Task: estimate the r2SCANh result for Ti2O3F (No. 38).
Answer: formation energy from the elements -3.42 eV atom⁻¹

Q: What does r2SCAN give for Rb3CrO4F (No. 140)?
A: The O2 release energy is 5.58 eV per molecule and the first-step weight loss due to O2 release is 3.4 %.

Task: estimate the PBE result for GdRh2Be2 (No. 164).
Answer: formation energy from the elements -0.30 eV atom⁻¹

Q: What does PBE give for Nb2Ru3Ge2 (No. 160)?
A: The total magnetic moment per atom is 0.00 Bohr magnetons per atom.

Task: estimate the r2SCAN+rVV10 result for PbTaO4 (C2/c).
Answer: D_calc 9.29 g/cm^3, energy relative to competing phases 15 meV per atom and cohesion energy 6.16 eV atom⁻¹

Q: What does r2SCAN give for V2CP MAX phase?
A: The bulk modulus B is 238 GPa.

Q: What does r2SCAN+rVV10 give for K2Tl4Cu3Cl10 (No. 25) (remark: the magnetic order is undecided)?
A: The total magnetic moment per atom is 0.05 Bohr magnetons per atom.

Task: estimate the PBEsol result for Cs5Cd2Tl10 (C2/m).
Answer: total magnetic moment per atom 0.00 Bohr magnetons per atom

Task: estimate the r2SCAN result for L12 CrNi3.
Answer: calculated VBM–CBM gap 0.00 eV

Task: estimate the r2SCAN result for Co3Ni7Si2 (No. 164).
Answer: modulus of rigidity 97 GPa and tensile modulus 254 GPa

Q: What does r2SCAN give for LaYGe3 (No. 51)?
A: The total magnetic moment per atom is 0.00 Bohr magnetons per atom.

Task: estimate the PBE result for BaCuVS4 (No. 82).
Answer: calculated VBM–CBM gap 1.11 eV

Task: estimate the PBE result for LaMgPd2 (No. 225).
Answer: total magnetic moment per atom 0.00 Bohr magnetons per atom

Q: What does r2SCAN+D4 give for LiBr (P63/mmc)?
A: The calculated VBM–CBM gap is 5.20 eV.
Measurements on LiBr (NaCl structure, Fm-3m) find a band gap of 7.95 eV.

Task: estimate the r2SCAN result for LuBe2 (Fd-3m).
Answer: total magnetic moment per atom 0.00 Bohr magnetons per atom

Q: What does r2SCAN give for LiRh2P2 (No. 139)?
A: The total magnetic moment per atom is 0.00 Bohr magnetons per atom.

Task: estimate the r2SCAN result for Hf3Rh5 (Pbam).
Answer: D_calc 13.52 g/cm^3, energy relative to competing phases -39 meV per atom, cohesion energy 6.73 eV atom⁻¹ and total DOS at the Fermi energy 0.39 per eV per atom

Task: estimate the PBE result for MoNiAs (Pnma).
Answer: formation energy from the elements -0.16 eV atom⁻¹

Task: estimate the r2SCAN result for Zr2Fe3Zn (No. 194).
Answer: total magnetic moment per atom 0.00 Bohr magnetons per atom

Task: estimate the r2SCAN result for zirconium monoarsenide (ZrAs) (No. 194).
Answer: D_calc 6.59 g/cm^3, cohesion energy 5.55 eV atom⁻¹ and total DOS at the Fermi energy 0.54 per eV per atom

Task: estimate the G0W0 with the Wannier-Mott model (from r2SCAN) result for indium(I) chloride (InCl) (No. 63) (remark: with the Wannier-Mott model standing in for that equation, estimated for the indirect exciton, with the direct one at 2.18 eV).
Answer: calculated G0W0+BSE optical gap 2.06 eV

Q: What does PBEsol give for Li2CrO4 (Fd-3m)?
A: The formation energy from the elements is -2.04 eV atom⁻¹.
Experiment gives Li2CrO4 (R-3) a formation enthalpy of -331.9 kcal/mol (298 K).

Task: estimate the HSE06 result for SrMg2N2 (P-3m1).
Answer: calculated VBM–CBM gap 2.91 eV

Q: What does r2SCAN give for calcium uranate (CaUO4) (No. 65) (non-spin-polarized)?
A: The D_calc is 6.41 g/cm^3 and the cohesion energy is 6.56 eV atom⁻¹.
When CaUO4 (R-3m) is measured, the density is 7.45 g/cm³.